Computed values

With r²SCAN, we obtain for Ca2Tl2N [P-3m1] a plasma energy in r2SCAN of 3.48 eV, a resistivity at 300 K of a square wire 8 nm wide in r2SCAN of 65.6 μΩ cm, a phonon-limited resistivity at 77 K by Ziman's formula of 18.28 μΩ cm, a Drude lifetime of the electrons at 300 K in r2SCAN of 5.2 fs, a rise of the phonon-limited resistivity with temperature at 300 K in r2SCAN of 0.339 % per K and a ratio of the highest to the lowest resistivity by direction in r2SCAN of 202.44.
With r²SCAN, we obtain for Ti6SiN4 [Cmcm] a plasma energy in r2SCAN of 3.15 eV, a resistivity at 300 K of a square wire 8 nm wide in r2SCAN of 56.8 μΩ cm, a phonon-limited resistivity at 77 K by Ziman's formula in r2SCAN of 4.83 μΩ cm, a Drude lifetime of the electrons at 300 K in r2SCAN of 8.0 fs, a rise of the phonon-limited resistivity with temperature at 300 K in r2SCAN of 0.436 % per K and a ratio of the highest to the lowest resistivity by direction in r2SCAN of 1.79.
With r²SCAN, we obtain for Pr$_2$Ni$_3$Si$_5$ [Ibam] a plasma energy in r2SCAN of 3.32 eV, a resistivity at 300 K of a square wire 8 nm wide in r2SCAN of 37.8 μΩ cm, a phonon-limited resistivity at 77 K by Ziman's formula in r2SCAN of 2.90 μΩ cm, a Drude lifetime of the electrons at 300 K in r2SCAN of 18.3 fs, a rise of the phonon-limited resistivity with temperature at 300 K in r2SCAN of 0.389 % per K and a ratio of the highest to the lowest resistivity by direction in r2SCAN of 2.01.
With r²SCAN, we obtain for Ti$_3$Ni$_4$Al$_2$ [P$\bar{3}$m1] a plasma energy in r2SCAN of 2.34 eV, a resistivity at 300 K of a square wire 8 nm wide in r2SCAN of 148.6 μΩ cm, a phonon-limited resistivity at 77 K by Ziman's formula in r2SCAN of 20.87 μΩ cm, a Drude lifetime of the electrons at 300 K in r2SCAN of 7.1 fs, a rise of the phonon-limited resistivity with temperature at 300 K in r2SCAN of 0.362 % per K and a ratio of the highest to the lowest resistivity by direction of 1.01.
Calculations on Zr$_3$NiC [Cmcm] with r²SCAN yield a plasma energy in r2SCAN of 2.81 eV, a resistivity at 300 K of a square wire 8 nm wide in r2SCAN of 47.1 μΩ cm, a phonon-limited resistivity at 77 K by Ziman's formula in r2SCAN of 6.25 μΩ cm, a Drude lifetime of the electrons at 300 K in r2SCAN of 13.5 fs, a rise of the phonon-limited resistivity with temperature at 300 K of 0.383 % per K and a ratio of the highest to the lowest resistivity by direction in r2SCAN of 2.26.
Calculations on Li$_2$Ag$_5$Cd$_5$ [C2/m] with r²SCAN yield a plasma energy in r2SCAN of 7.53 eV, a resistivity at 300 K of a square wire 8 nm wide in r2SCAN of 16.6 μΩ cm, a phonon-limited resistivity at 77 K by Ziman's formula in r2SCAN of 1.29 μΩ cm, a Drude lifetime of the electrons at 300 K in r2SCAN of 13.6 fs, a rise of the phonon-limited resistivity with temperature at 300 K in r2SCAN of 0.349 % per K and a ratio of the highest to the lowest resistivity by direction of 1.16.
Calculations on Y2SnSe [Cmcm] with the bands' velocities (r2SCAN, with PBEsol's spin-orbit correction) yield a plasma energy in r2SCAN of 2.82 eV.
Calculations on TiTaNi$_6$ [P$\bar{6}$m2] with the bands' velocities (r2SCAN, with PBEsol's spin-orbit correction) yield a plasma energy in r2SCAN of 2.99 eV.
Calculations on Ta$_5$As$_4$ [I4/m] with the bands' velocities (r2SCAN, with PBEsol's spin-orbit correction) yield a plasma energy in r2SCAN of 2.32 eV.
Calculations on PtPb$_2$ [Fm$\bar{3}$m] with the bands' velocities (r2SCAN, with PBEsol's spin-orbit correction) yield a plasma energy in r2SCAN of 5.62 eV.
Calculations on Pd$_3$Te$_4$ [C2/m] with r²SCAN yield a plasma energy in r2SCAN of 4.08 eV, a resistivity at 300 K of a square wire 8 nm wide in r2SCAN of 45.8 μΩ cm, a phonon-limited resistivity at 77 K by Ziman's formula in r2SCAN of 7.64 μΩ cm, a Drude lifetime of the electrons at 300 K of 8.04 fs, a rise of the phonon-limited resistivity with temperature at 300 K in r2SCAN of 0.344 % per K and a ratio of the highest to the lowest resistivity by direction in r2SCAN of 1.48.
Calculations on ScPt$_2$In$_2$ [Pmmn] with r²SCAN yield a plasma energy in r2SCAN of 4.96 eV, a resistivity at 300 K of a square wire 8 nm wide in r2SCAN of 30.3 μΩ cm, a phonon-limited resistivity at 77 K by Ziman's formula in r2SCAN of 5.44 μΩ cm, a Drude lifetime of the electrons at 300 K in r2SCAN of 7.8 fs, a rise of the phonon-limited resistivity with temperature at 300 K in r2SCAN of 0.344 % per K and a ratio of the highest to the lowest resistivity by direction in r2SCAN of 2.63.
With the bands' velocities (r2SCAN, with PBEsol's spin-orbit correction), we obtain for Sc$_5$SbSe$_5$ [C2/m] a plasma energy in r2SCAN of 3.30 eV.
With r²SCAN, we obtain for Ti$_3$SnN [Cmcm] a plasma energy in r2SCAN of 2.90 eV, a resistivity at 300 K of a square wire 8 nm wide in r2SCAN of 32.7 μΩ cm, a phonon-limited resistivity at 77 K by Ziman's formula in r2SCAN of 5.72 μΩ cm, a Drude lifetime of the electrons at 300 K in r2SCAN of 11.2 fs, a rise of the phonon-limited resistivity with temperature at 300 K in r2SCAN of 0.399 % per K and a ratio of the highest to the lowest resistivity by direction of 5.48.
With r²SCAN, we obtain for PrMgGa$_3$ [Cmcm] a plasma energy in r2SCAN of 4.06 eV, a resistivity at 300 K of a square wire 8 nm wide in r2SCAN of 42.4 μΩ cm, a phonon-limited resistivity at 77 K by Ziman's formula in r2SCAN of 7.23 μΩ cm, a Drude lifetime of the electrons at 300 K in r2SCAN of 7.6 fs, a rise of the phonon-limited resistivity with temperature at 300 K of 0.352 % per K and a ratio of the highest to the lowest resistivity by direction in r2SCAN of 2.72.
With r²SCAN, we obtain for RuZn$_5$ [Immm] a plasma energy in r2SCAN of 4.34 eV, a resistivity at 300 K of a square wire 8 nm wide in r2SCAN of 25.5 μΩ cm, a phonon-limited resistivity at 77 K by Ziman's formula in r2SCAN of 3.82 μΩ cm, a Drude lifetime of the electrons at 300 K in r2SCAN of 11.6 fs, a rise of the phonon-limited resistivity with temperature at 300 K in r2SCAN of 0.355 % per K and a ratio of the highest to the lowest resistivity by direction of 3.48.
With r²SCAN, we obtain for CaLaNi [Cmcm] a plasma energy in r2SCAN of 3.35 eV, a resistivity at 300 K of a square wire 8 nm wide in r2SCAN of 55.1 μΩ cm, a phonon-limited resistivity at 77 K by Ziman's formula in r2SCAN of 14.08 μΩ cm, a Drude lifetime of the electrons at 300 K in r2SCAN of 6.9 fs, a rise of the phonon-limited resistivity with temperature at 300 K in r2SCAN of 0.340 % per K and a ratio of the highest to the lowest resistivity by direction of 1.95.
With the bands' velocities (r2SCAN, with PBEsol's spin-orbit correction), we obtain for BaHg [Pm$\bar{3}$m] a plasma energy in r2SCAN of 4.54 eV.
Calculations on K$_2$AgAu [Cmcm] with r²SCAN yield a plasma energy in r2SCAN of 2.75 eV, a resistivity at 300 K of a square wire 8 nm wide in r2SCAN of 31.3 μΩ cm, a phonon-limited resistivity at 77 K by Ziman's formula in r2SCAN of 6.49 μΩ cm, a Drude lifetime of the electrons at 300 K in r2SCAN of 23.2 fs, a rise of the phonon-limited resistivity with temperature at 300 K of 0.338 % per K and a ratio of the highest to the lowest resistivity by direction in r2SCAN of 2.83.
With the bands' velocities (r2SCAN, with PBEsol's spin-orbit correction), we obtain for Ba$_2$Rh$_2$Sn [C2/c] a plasma energy in r2SCAN of 2.44 eV.
Calculations on Ta2NiAs [P21/m] with r²SCAN yield a plasma energy in r2SCAN of 3.46 eV, a resistivity at 300 K of a square wire 8 nm wide in r2SCAN of 44.3 μΩ cm, a phonon-limited resistivity at 77 K by Ziman's formula in r2SCAN of 6.50 μΩ cm, a Drude lifetime of the electrons at 300 K in r2SCAN of 10.5 fs, a rise of the phonon-limited resistivity with temperature at 300 K in r2SCAN of 0.359 % per K and a ratio of the highest to the lowest resistivity by direction of 2.00.
Calculations on TaW [Cmmm] with the bands' velocities (r2SCAN, with PBEsol's spin-orbit correction) yield a plasma energy in r2SCAN of 7.48 eV.
With r²SCAN, we obtain for TmCu2Ge2 [I4/mmm] a plasma energy in r2SCAN of 4.71 eV, a resistivity at 300 K of a square wire 8 nm wide in r2SCAN of 37.2 μΩ cm, a phonon-limited resistivity at 77 K by Ziman's formula in r2SCAN of 2.47 μΩ cm, a Drude lifetime of the electrons at 300 K of 16.24 fs, a rise of the phonon-limited resistivity with temperature at 300 K in r2SCAN of 0.355 % per K and a ratio of the highest to the lowest resistivity by direction in r2SCAN of 1.28.
With r²SCAN, we obtain for La$_2$Cu$_7$Ga$_3$ [P2/m] a plasma energy in r2SCAN of 4.62 eV, a resistivity at 300 K of a square wire 8 nm wide in r2SCAN of 32.4 μΩ cm, a phonon-limited resistivity at 77 K by Ziman's formula in r2SCAN of 4.08 μΩ cm, a Drude lifetime of the electrons at 300 K of 10.2 fs, a rise of the phonon-limited resistivity with temperature at 300 K in r2SCAN of 0.352 % per K and a ratio of the highest to the lowest resistivity by direction in r2SCAN of 1.38.
Calculations on HfZrO [P2$_1$/c] with r²SCAN yield a plasma energy in r2SCAN of 2.59 eV, a resistivity at 300 K of a square wire 8 nm wide in r2SCAN of 48.5 μΩ cm, a phonon-limited resistivity at 77 K by Ziman's formula in r2SCAN of 5.68 μΩ cm, a Drude lifetime of the electrons at 300 K in r2SCAN of 17.2 fs, a rise of the phonon-limited resistivity with temperature at 300 K in r2SCAN of 0.383 % per K and a ratio of the highest to the lowest resistivity by direction in r2SCAN of 1.87.
With r²SCAN, we obtain for Sm2NiP2 [P63/mmc] a plasma energy in r2SCAN of 2.61 eV, a resistivity at 300 K of a square wire 8 nm wide in r2SCAN of 56.5 μΩ cm, a phonon-limited resistivity at 77 K by Ziman's formula of 5.41 μΩ cm, a Drude lifetime of the electrons at 300 K in r2SCAN of 18.5 fs, a rise of the phonon-limited resistivity with temperature at 300 K in r2SCAN of 0.375 % per K and a ratio of the highest to the lowest resistivity by direction in r2SCAN of 2.53.
Calculations on NiIrSi [F$\bar{4}$3m] with r²SCAN yield a plasma energy in r2SCAN of 6.88 eV, a resistivity at 300 K of a square wire 8 nm wide in r2SCAN of 14.6 μΩ cm, a phonon-limited resistivity at 77 K by Ziman's formula in r2SCAN of 0.69 μΩ cm, a Drude lifetime of the electrons at 300 K in r2SCAN of 24.0 fs, a rise of the phonon-limited resistivity with temperature at 300 K in r2SCAN of 0.372 % per K and a ratio of the highest to the lowest resistivity by direction in r2SCAN of 1.00.
Calculations on Tm3PbC [Pm-3m] with r²SCAN yield a plasma energy in r2SCAN of 3.55 eV, a resistivity at 300 K of a square wire 8 nm wide in r2SCAN of 58.9 μΩ cm, a phonon-limited resistivity at 77 K by Ziman's formula of 5.57 μΩ cm, a Drude lifetime of the electrons at 300 K in r2SCAN of 12.8 fs, a rise of the phonon-limited resistivity with temperature at 300 K in r2SCAN of 0.370 % per K and a ratio of the highest to the lowest resistivity by direction in r2SCAN of 1.00.
With the bands' velocities (r2SCAN, with PBEsol's spin-orbit correction), we obtain for CuAu$_2$AsTe$_4$ [I$\bar{4}$2m] a plasma energy in r2SCAN of 2.14 eV.
Calculations on Mo3Al2Si4 [C2] with r²SCAN yield a plasma energy in r2SCAN of 2.64 eV, a resistivity at 300 K of a square wire 8 nm wide in r2SCAN of 42.1 μΩ cm, a phonon-limited resistivity at 77 K by Ziman's formula in r2SCAN of 4.46 μΩ cm, a Drude lifetime of the electrons at 300 K in r2SCAN of 12.6 fs, a rise of the phonon-limited resistivity with temperature at 300 K in r2SCAN of 0.412 % per K and a ratio of the highest to the lowest resistivity by direction of 3.23.
Calculations on Hf$_6$ON$_2$ [P$\bar{3}$1m] (spin-orbit: if heavy) with the bands' velocities (r2SCAN, with PBEsol's spin-orbit correction) yield a plasma energy in r2SCAN of 3.28 eV.
Calculations on Y$_2$SnTe [R$\bar{3}$m] with the bands' velocities (r2SCAN, with PBEsol's spin-orbit correction) yield a plasma energy in r2SCAN of 2.00 eV.